Simulation summary

r2SCAN shifted to the HSE06 gap predicts that La₂O₂ICl (#99) has a direct-transition absorption onset at α = 1 × 10⁴ cm⁻¹ of 5.08 eV, a calculated absorption onset relative to the band gap of 0.21 eV, a direct-transition absorption onset at α = 10 × 10⁴ cm⁻¹ of 5.58 eV, a direct absorption coefficient at 589 nm of 0.00 per μm and an ideal solar cell efficiency for a 0.5 μm thick absorber with direct absorption only of 0.0 %. r2SCAN shifted to the HSE06 gap predicts that LiBePO4 (R3) has a direct-transition absorption onset at α = 1 × 10⁴ cm⁻¹ of 9.00 eV, a calculated absorption onset relative to the band gap of 0.71 eV, a direct-transition absorption onset at α = 10 × 10⁴ cm⁻¹ of 9.87 eV, a direct absorption coefficient at 589 nm of 0.00 per μm and an ideal solar cell efficiency for a 0.5 μm thick absorber with direct absorption only of 0.0 %. r2SCAN shifted to the HSE06 gap predicts that Ca2VO4Br (Pbcm) has a direct-transition absorption onset at α = 1 × 10⁴ cm⁻¹ of 4.32 eV, a calculated absorption onset relative to the band gap of 0.17 eV, a direct-transition absorption onset at α = 10 × 10⁴ cm⁻¹ of 5.13 eV, a direct absorption coefficient at 589 nm of 0.00 per μm and an ideal solar cell efficiency for a 0.5 μm thick absorber with direct absorption only of 0.0 %. r2SCAN shifted to the HSE06 gap gives NaBi₃O₄Br₂ (#38) a direct-transition absorption onset at α = 1 × 10⁴ cm⁻¹ of 4.04 eV, a calculated absorption onset relative to the band gap of 0.84 eV, a direct-transition absorption onset at α = 10 × 10⁴ cm⁻¹ of 4.38 eV, a direct absorption coefficient at 589 nm of 0.00 per μm and an ideal solar cell efficiency for a 0.5 μm thick absorber with direct absorption only of 0.0 %. r2SCAN shifted to the HSE06 gap gives delafossite NdCuO₂ (remark: 4f levels left out) a direct-transition absorption onset at α = 1 × 10⁴ cm⁻¹ of 3.85 eV, a calculated absorption onset relative to the band gap of 0.07 eV, a direct-transition absorption onset at α = 10 × 10⁴ cm⁻¹ of 4.00 eV, a direct absorption coefficient at 589 nm of 0.00 per μm and an ideal solar cell efficiency for a 0.5 μm thick absorber with direct absorption only of 0.2 %. r2SCAN+rVV10 shifted to the HSE06 gap gives potassium actinium bismuth sulfide (K₂AcBiS₄) (#10) a direct-transition absorption onset at α = 1 × 10⁴ cm⁻¹ of 2.99 eV, a calculated absorption onset relative to the band gap of 0.30 eV, a direct-transition absorption onset at α = 10 × 10⁴ cm⁻¹ of 3.50 eV, a direct absorption coefficient at 589 nm of 0.00 per μm and an ideal solar cell efficiency for a 0.5 μm thick absorber with direct absorption only of 4.4 %. r2SCAN shifted to the HSE06 gap predicts that RbNaF2 (P4/nmm) has a direct-transition absorption onset at α = 1 × 10⁴ cm⁻¹ of 7.82 eV, a calculated absorption onset relative to the band gap of 0.07 eV, a direct-transition absorption onset at α = 10 × 10⁴ cm⁻¹ of 8.58 eV, a direct absorption coefficient at 589 nm of 0.00 per μm and an ideal solar cell efficiency for a 0.5 μm thick absorber with direct absorption only of 0.0 %. r2SCAN shifted to the HSE06 gap predicts that EuSiN₂ (#122) has a direct-transition absorption onset at α = 1 × 10⁴ cm⁻¹ of 2.75 eV, a calculated absorption onset relative to the band gap of 0.16 eV, a direct-transition absorption onset at α = 10 × 10⁴ cm⁻¹ of 2.82 eV, a direct absorption coefficient at 589 nm of 0.00 per μm and an ideal solar cell efficiency for a 0.5 μm thick absorber with direct absorption only of 7.3 %.